Calculated properties

Formula, Case, Method, Remark, Result
P diffusion along the coherent interface of Rh(111) with Ru(0001), "coincidence lattice with 1:1 surface cells, θ = 0°, ε(Ru) = -0.6%, -0.6%", PBEsol, the same calculation in r2SCAN missed its lab check; an idealized interface, "Q ∥ [-101] (incl. any defect formation) 2.34 eV; Q ∥ [1-21] (incl. any defect formation) 2.34 eV; change in diffusion activation energy from bulk to boundary (direction of lowest activation energy) -0.18 eV; lowest grain-boundary diffusion activation energy relative to bulk, including the segregation energy -0.19 eV"
Si diffusion along the Σ5 (210)[001] symmetric tilt grain boundary in bcc Mo, -, r2SCAN, this method missed its lab check, Q ∥ [001] (incl. any defect formation) 2.85 eV
interfacial diffusion of N at the Rh(111)/TaN(0001) coincidence interface with Ta-terminated WC-type TaN, "commensurate 16:13 interface supercell, rotated 13.9°, TaN strained 1.5%/1.5%", RPBE, the same calculation in r2SCAN missed its lab check; an idealized interface, "Q ∥ [-101] (incl. any defect formation) 1.86 eV; Q ∥ [1-21] (incl. any defect formation) 1.86 eV; change in diffusion activation energy from bulk to boundary (direction of lowest activation energy) 0.72 eV; lowest grain-boundary diffusion activation energy relative to bulk, including the segregation energy -1.37 eV"
Cl diffusion along the coincidence interface of Ir(111) with two sheets of graphene, "near-coincidence match of 13:16 surface cells, in-plane rotation 13.9°, misfit accommodated by straining graphene -0.5% and -0.5%", rev-vdW-DF2, the same calculation in r2SCAN missed its lab check; an idealized interface, "Q ∥ [-101] (incl. any defect formation) 0.59 eV; Q ∥ [1-21] (incl. any defect formation) 0.59 eV; change in diffusion activation energy from bulk to boundary (direction of lowest activation energy) -2.60 eV; lowest grain-boundary diffusion activation energy relative to bulk, including the segregation energy -6.79 eV"
H diffusion along the coincidence interface of Cu(111) with two sheets of graphene, "near-coincidence match of 12:13 surface cells, in-plane rotation 16.1°, misfit accommodated by straining graphene -1.5% and -1.5%", r2SCAN+rVV10, the same calculation in r2SCAN missed its lab check; an idealized interface, "Q ∥ [-101] (incl. any defect formation) 0.19 eV; Q ∥ [1-21] (incl. any defect formation) 0.19 eV; change in diffusion activation energy from bulk to boundary (direction of lowest activation energy) -0.20 eV; lowest grain-boundary diffusion activation energy relative to bulk, including the segregation energy -0.87 eV"
Mo diffusion along the Σ3(112)[1-10] symmetric tilt GB in bcc W, -, RPBE, the same calculation in r2SCAN missed its lab check, "Q ∥ [1-10] (incl. any defect formation) 4.38 eV; Q ∥ [11-1] (incl. any defect formation) 4.19 eV; change in diffusion activation energy from bulk to boundary (direction of lowest activation energy) -0.64 eV; lowest grain-boundary diffusion activation energy relative to bulk, including the segregation energy -0.67 eV"
Mo diffusion in bulk Ru, -, r2SCAN, this method missed its lab check, Q (formation + migration) 5.26 eV
Cu diffusion along the coincidence interface of Ru(0001) with β-Si3N4(0001), "matched at 25:3 surface cells, rotated by 30°, Si3N4 strained by 2.6% and 2.6%", RPBE, the same calculation in r2SCAN missed its lab check; an idealized interface, "Q ∥ [2-1-10] (incl. any defect formation) 3.15 eV; Q ∥ [01-10] (incl. any defect formation) 3.15 eV; change in diffusion activation energy from bulk to boundary (direction of lowest activation energy) -1.28 eV; lowest grain-boundary diffusion activation energy relative to bulk, including the segregation energy -2.23 eV"
B diffusion along the coincidence interface of Rh(111) with O-terminated α-quartz SiO2(0001), "matched at 13:4 surface cells, rotated by 13.9°, SiO2 strained by -1.5% and -1.5%", r2SCAN, "this method missed its lab check; an idealized interface; metastable, as the host can rebuild around the defect; a path might leave an antisite behind; some host atoms leave their sites in the lowest form", "Q ∥ [-101] (incl. any defect formation) 1.95 eV; Q ∥ [1-21] (incl. any defect formation) 1.95 eV; change in diffusion activation energy from bulk to boundary (direction of lowest activation energy) -0.21 eV; lowest grain-boundary diffusion activation energy relative to bulk, including the segregation energy -2.95 eV"
Al diffusion along the coincidence interface of Cu(111) with two sheets of 2H-MoS2, "commensurate 19:12 interface supercell, rotated 6.6°, MoS2 strained -0.2%/-0.2%", RPBE+D4, the same calculation in r2SCAN missed its lab check; an idealized interface, "Q ∥ [-101] (incl. any defect formation) 1.91 eV; Q ∥ [1-21] (incl. any defect formation) 1.91 eV; change in diffusion activation energy from bulk to boundary (direction of lowest activation energy) -0.53 eV; lowest grain-boundary diffusion activation energy relative to bulk, including the segregation energy -0.49 eV"
Co diffusion along the Σ27 (115)[1-10] symmetric tilt grain boundary in fcc Cu, -, RPBE, the same calculation in r2SCAN missed its lab check, Q ∥ [1-10] (incl. any defect formation) 1.21 eV; Q ∥ [55-2] (incl. any defect formation) 1.39 eV
Pt diffusion in bulk Ir, -, RPBE, the same calculation in r2SCAN missed its lab check, Q (formation + migration) 3.91 eV
Si diffusion along the coincidence interface of Mo(110) with Ta-terminated WC-type TaN(0001), "matched at 15:14 surface cells, rotated by 0.4°, TaN strained by 1.4% and -0.7%", r2SCAN, this method missed its lab check; an idealized interface, Q ∥ [-111] (incl. any defect formation) 4.36 eV; Q ∥ [1-12] (incl. any defect formation) 4.17 eV
Ti migration along the Σ9 (221)[1-10] symmetrical tilt grain boundary in fcc Rh, -, r2SCAN, this method missed its lab check, "Q ∥ [1-10] (incl. any defect formation) 2.28 eV; Q ∥ [11-4] (incl. any defect formation) 2.61 eV; change in diffusion activation energy from bulk to boundary (direction of lowest activation energy) -1.45 eV; lowest grain-boundary diffusion activation energy relative to bulk, including the segregation energy -1.63 eV"
C diffusion along the coincidence interface of Ir(111) with Ta-terminated WC-type TaN(0001), "matched at 16:13 surface cells, rotated by 13.9°, TaN strained by 2.7% and 2.7%", PBEsol, the same calculation in r2SCAN missed its lab check; an idealized interface, "Q ∥ [-101] (incl. any defect formation) 2.69 eV; Q ∥ [1-21] (incl. any defect formation) 2.69 eV; change in diffusion activation energy from bulk to boundary (direction of lowest activation energy) 0.96 eV; lowest grain-boundary diffusion activation energy relative to bulk, including the segregation energy -1.14 eV"
C diffusion along the Σ11 (113)[1-10] symmetric tilt grain boundary in fcc Au, -, r2SCAN, this method missed its lab check, "Q ∥ [1-10] (incl. any defect formation) 0.60 eV; Q ∥ [33-2] (incl. any defect formation) 0.79 eV; change in diffusion activation energy from bulk to boundary (direction of lowest activation energy) 0.08 eV; lowest grain-boundary diffusion activation energy relative to bulk, including the segregation energy -0.47 eV"